Simulation summary

compound & case & method & remark & result \\
\hline
gas-phase reaction SbH2(NHMe) → SbH + MeNH2 & - & transition-state theory on CCSD(T)//PBE0-D3(BJ) & not checked against measurements; the products need a change of spin & log10 of the first-order rate coefficient at the high-pressure limit, in s⁻¹, at 200 °C -6.4; log10 of the first-order rate coefficient at the high-pressure limit, in s⁻¹, at 300 °C -2.9; log10 of the first-order rate coefficient at the high-pressure limit, in s⁻¹, at 400 °C -0.5 \\
cubic diamond (C) & substitutional As, net charge +1 e & r2SCAN & - & on-site IFC of As (isotropic) 57.3 eV/Å² \\
polar orthorhombic (Pca2_1) ZrO$_2$, Al on 3.12% of cation sites, Gd on 3.12% of cation sites, compensating O vacancies on 1.56% of O sites & σ = 0, Zr$_{30}$AlGdO$_{63}$ SQS (one configuration), monodomain, direction 1 = longest axis, direction 3 = +P defined from the fluorite structure & r2SCAN+rVV10 & not checked against measurements & second-order elastic constant C11 331 GPa; second-order elastic constant C22 374 GPa; second-order elastic constant C33 371 GPa; second-order elastic constant C23 125 GPa; second-order elastic constant C13 102 GPa; second-order elastic constant C12 133 GPa \\
amorphous InGaZnO4 of low density (5.53 g/cm³) & In atom (bonded to 5 O; 3.87 Å from the defect) at an O vacancy (charge 0; the missing O was bonded to 2 In and 1 Ga; nearest metals In at 1.5 Å, In at 2.0 Å, Ga at 2.9 Å, Ga at 3.2 Å and In at 3.2 Å) & HSE06 on r2SCAN geometries & such values missed their lab check, which had only other elements; a learned potential made the glass & ¹¹⁵In quadrupolar coupling constant C_Q -243 MHz \\
a-MoO$_3$ with 4.1 OH/nm² (Mo native oxide model) & reaction O-H* + MoO2Cl2 → O-MoO2Cl* + HCl, 1.46 nm² supercell, gas pressure 10 Pa & transition-state theory on optB88-vdW//r2SCAN+rVV10 & r2SCAN+rVV10 missed its lab check on sticking probabilities; an upper limit; from a constrained structure, not a true saddle; one patch of a glass that a learned potential made; with estimated vibrations & Arrhenius activation energy E$_a$ with the adsorbed state as initial state, T = 250 °C 0.94 eV; log10[k(250 °C)/s⁻¹] for the adsorbed precursor state reacting 4.1; log10 of the reaction probability per surface collision at 250 °C -5.5 \\
reaction Ti(N(CH3)2)3(Cp)* → Ti(cyclo[CCHCHCHCH])(N(CH3)2)3* + H* on Si-terminated C54-TiSi2(111) & - & harmonic transition-state theory on optB88-vdW//rev-vdW-DF2 & the same calculation in rev-vdW-DF2 missed its lab check on barriers; the surface itself rearranges; no saddle, as the path falls straight to the products & log10(k$_f$/s⁻¹) at 200 °C 1.3; log10(k$_f$/s⁻¹) at 300 °C 3.2; log10(k$_f$/s⁻¹) at 400 °C 4.5; log10(k$_{rev}$/s⁻¹) at 300 °C, per site at unit coverages 3.5; log10 of the fraction of gas-phase collisions with the surface that lead to reaction at 300 °C -5.9 \\
the gas-phase reaction Rh(allyl)(cod) → Rh(allyl) + cod & cod: 1,5-cyclooctadiene & ωB97M(2)//PBE0-D3(BJ) & not checked against measurements & reaction enthalpy for bond cleavage at 298 K 316.2 kJ/mol \\
gas-phase dissociative electron attachment e⁻ + Ru(allyl)(CO)3 → Ru(CO)3 + allyl⁻ & - & r2SCAN-D4//ωB97X-D3(BJ) & not checked against measurements & thermochemical threshold E$_{th}$(0 K) 2.19 eV \\